DFT results

| formula | space group | system | functional | remark | formation enthalpy [eV] |
|---|---|---|---|---|---|
| Al<sub>3</sub>In<sub>4</sub>As<sub>4</sub>Sb<sub>3</sub> | R3m | neutral aluminum monovacancy (next to 1 As and 3 Sb), 42-atom cell, μ<sub>i</sub> = μ<sub>i</sub>(pure element) | DFT (PBEsol) | doubtful: it relaxed to a cell whose proportions differ from the given one's by over 8% | 2.40 |
| InKH | R-3m | neutral indium monovacancy, 24-atom cell, μ<sub>i</sub> = μ<sub>i</sub>(pure element) | MACE-MPA-0 (machine-learned potential) | - | 0.96 |
| Mo<sub>2</sub>HfO<sub>8</sub> | - | neutral molybdenum monovacancy in a sheet, 33-atom cell, μ<sub>i</sub> = μ<sub>i</sub>(pure element) | r2SCAN meta-GGA | - | 12.92 |
| ordered Sn<sub>0.375</sub>Ge<sub>0.625</sub> | Cm | neutral tin monovacancy (site 3 of 3), 32-atom supercell, Ge-rich conditions | WC | doubtful: it includes the strain energy of another functional's geometry | 2.14 |
| CdLiRbS<sub>2</sub> | C2/m | neutral sulfur monovacancy (5-fold site), 30-atom cell, μ<sub>i</sub> = μ<sub>i</sub>(pure element) | r2SCAN meta-GGA | - | 3.23 |
| Al<sub>7</sub>GaAs<sub>4</sub>Sb<sub>4</sub> | R3m | neutral aluminum antisite on the arsenic site (site 4 of 4), 48-atom cell, μ<sub>i</sub> = μ<sub>i</sub>(pure element) | r2SCAN meta-GGA | doubtful: it includes the strain energy of another functional's geometry | 3.60 |
| In<sub>3</sub>CuAg<sub>12</sub> | P4/mmm | neutral indium monovacancy (site 1 of 2), 32-atom cell, μ<sub>i</sub> = μ<sub>i</sub>(pure element) | DFT (PBEsol) | doubtful | 1.10 |
| Pt<sub>2</sub>K<sub>3</sub>O<sub>4</sub> | Cmcm | neutral platinum monovacancy (site 2 of 2), 36-atom cell, μ<sub>i</sub> = μ<sub>i</sub>(pure element) | HSE06 hybrid DFT | doubtful: it includes the strain energy of another functional's geometry | 2.47 |
| VMo<sub>2</sub>Se<sub>6</sub> | Cm | neutral interstitial vanadium, 27-atom cell, μ<sub>i</sub> = μ<sub>i</sub>(pure element) | MACE-MPA-0 (machine-learned potential) | doubtful: it includes the strain energy of another functional's geometry | 0.98 |
| Cu<sub>2</sub>Y<sub>2</sub>P<sub>3</sub> | P-1 | neutral phosphorus monovacancy (4-fold site), 28-atom cell, μ<sub>i</sub> = μ<sub>i</sub>(pure element) | r²SCAN+SOC | doubtful: it includes the strain energy of another functional's geometry | 3.25 |
| FrTl3I4 | Cmmm | V_{Tl}^0 (site 1 of 2), 32-atom cell, from the pure elements | r2SCAN meta-GGA | - | 2.28 |
| Bi<sub>5</sub>Ba<sub>8</sub>Se | I-4 | neutral helium interstitial defect, 28-atom cell, μ<sub>i</sub> = μ<sub>i</sub>(pure element) | HSE06 hybrid DFT | doubtful: it includes the strain energy of another functional's geometry | 0.54 |
| AgCu6In | P-6m2 | neutral O interstitial, 24-atom cell, from the pure elements | BEEF-vdW | doubtful: it includes the strain energy of another functional's geometry | 0.21 |
| RhIn4 | P2/m | neutral In interstitial, 30-atom cell, In-rich | r²SCAN+SOC | doubtful: it includes the strain energy of another functional's geometry | 0.59 |
| AlGaNP | Cm | neutral nitrogen monovacancy (site 1 of 3), 36-atom cell, μ<sub>i</sub> = μ<sub>i</sub>(pure element) | r²SCAN+rVV10 | - | 4.02 |
| ordered Sc<sub>0.75</sub>Ga<sub>0.25</sub>N | C2/m | neutral nitrogen monovacancy (next to 2 Ga and 4 Sc), 32-atom cell, μ<sub>i</sub> = μ<sub>i</sub>(pure element) | PET-OMat-S (machine-learned potential) | - | 2.85 |